Calculated properties

We ran r2SCAN+rVV10 on GeLa6P2Te3 in C2/m and found that its reflectance (450 nm) is 32 %, its reflectance (550 nm) is 28 %, its reflectance (633 nm) is 23 % and its reflectance (650 nm) is 23 %. We ran r2SCAN on Al4Au3GaLa2 in P-4m2 and found that its reflectance (450 nm) is 51 %, its reflectance (550 nm) is 52 %, its reflectance (633 nm) is 51 % and its reflectance (650 nm) is 52 %. When GaHf2Pd in Amm2 is calculated with r2SCAN, the reflectance (450 nm) is 42 %, the reflectance (550 nm) is 52 %, the reflectance (633 nm) is 52 % and the reflectance (650 nm) is 52 %. We ran r2SCAN on NTiZnZr in Cmcm and found that its reflectance (450 nm) is 48 %, its reflectance (550 nm) is 55 %, its reflectance (633 nm) is 56 % and its reflectance (650 nm) is 56 %. We ran r2SCAN on ScZrPd2Zn2 in P-3m1 and found that its reflectance (450 nm) is 48 %, its reflectance (550 nm) is 54 %, its reflectance (633 nm) is 53 % and its reflectance (650 nm) is 55 %. When AuNiPtZn3Zr3 in P-6 is calculated with r2SCAN, the reflectance (450 nm) is 55 %, the reflectance (550 nm) is 58 %, the reflectance (633 nm) is 60 % and the reflectance (650 nm) is 59 %. When AgMg6Sn5 in Cmmm is calculated with r2SCAN, the reflectance (450 nm) is 74 %, the reflectance (550 nm) is 72 %, the reflectance (633 nm) is 80 % and the reflectance (650 nm) is 81 %. When Y4ZnS3 in I4/mmm is calculated with r2SCAN, the reflectance (450 nm) is 34 %, the reflectance (550 nm) is 38 %, the reflectance (633 nm) is 46 % and the reflectance (650 nm) is 46 %. When ThAu2Si2 in I4/mmm is calculated with r2SCAN, the reflectance (450 nm) is 55 %, the reflectance (550 nm) is 55 %, the reflectance (633 nm) is 53 % and the reflectance (650 nm) is 53 %. We ran r2SCAN on Ag3Au4Pt in Immm and found that its reflectance (450 nm) is 56 %, its reflectance (550 nm) is 66 %, its reflectance (633 nm) is 72 % and its reflectance (650 nm) is 73 %. We ran r2SCAN on Li7Ba2 in R-3m and found that its reflectance (450 nm) is 73 %, its reflectance (550 nm) is 77 %, its reflectance (633 nm) is 80 % and its reflectance (650 nm) is 81 %. We ran r2SCAN on Ti3CoBe8 in R3m and found that its reflectance (450 nm) is 54 %, its reflectance (550 nm) is 56 %, its reflectance (633 nm) is 57 % and its reflectance (650 nm) is 57 %. When IrO3 in P6322 is calculated with r2SCAN, the reflectance (450 nm) is 50 %, the reflectance (550 nm) is 52 %, the reflectance (633 nm) is 55 % and the reflectance (650 nm) is 56 %. When Al5LaSc4 in P4/mmm is calculated with r2SCAN, the reflectance (450 nm) is 59 %, the reflectance (550 nm) is 59 %, the reflectance (633 nm) is 60 % and the reflectance (650 nm) is 60 %. When SiTe5Y6 in C2/m is calculated with r2SCAN+rVV10, the reflectance (450 nm) is 26 %, the reflectance (550 nm) is 26 %, the reflectance (633 nm) is 23 % and the reflectance (650 nm) is 21 %. We ran r2SCAN on AsAu3Ba2 in Fmmm and found that its reflectance (450 nm) is 38 %, its reflectance (550 nm) is 42 %, its reflectance (633 nm) is 50 % and its reflectance (650 nm) is 49 %. When As2GaPd7 in I4/mmm is calculated with r2SCAN, the reflectance (450 nm) is 54 %, the reflectance (550 nm) is 61 %, the reflectance (633 nm) is 64 % and the reflectance (650 nm) is 64 %. When Ba3Cu4P4 in P-3m1 is calculated with r2SCAN, the reflectance (450 nm) is 33 %, the reflectance (550 nm) is 29 %, the reflectance (633 nm) is 31 % and the reflectance (650 nm) is 30 %. When Al9CaFe2 in P6/mmm is calculated with r2SCAN, the reflectance (450 nm) is 58 %, the reflectance (550 nm) is 59 %, the reflectance (633 nm) is 58 % and the reflectance (650 nm) is 57 %. When Ta5Ga3 in I4/mcm is calculated with r2SCAN, the reflectance (450 nm) is 46 %, the reflectance (550 nm) is 47 %, the reflectance (633 nm) is 49 % and the reflectance (650 nm) is 49 %. When Au2In2La in P4/nmm is calculated with r2SCAN, the reflectance (450 nm) is 44 %, the reflectance (550 nm) is 51 %, the reflectance (633 nm) is 61 % and the reflectance (650 nm) is 61 %. When Ga3Si2Y3 in Cmcm is calculated with r2SCAN, the reflectance (450 nm) is 50 %, the reflectance (550 nm) is 51 %, the reflectance (633 nm) is 51 % and the reflectance (650 nm) is 52 %. When Pd5Pt6V in Cmmm is calculated with r2SCAN, the reflectance (450 nm) is 72 %, the reflectance (550 nm) is 75 %, the reflectance (633 nm) is 77 % and the reflectance (650 nm) is 77 %. When ScHfZn4 in F-43m is calculated with r2SCAN, the reflectance (450 nm) is 42 %, the reflectance (550 nm) is 60 %, the reflectance (633 nm) is 65 % and the reflectance (650 nm) is 65 %.